Computed values

YAu2Al (space group Fm-3m); PET-OMat-S (machine-learned potential); cell volume per atom: 20 Å³ per atom
MgHfIrAl (space group No. 216); DFT-r2SCAN; cell volume per atom: 17 Å³ per atom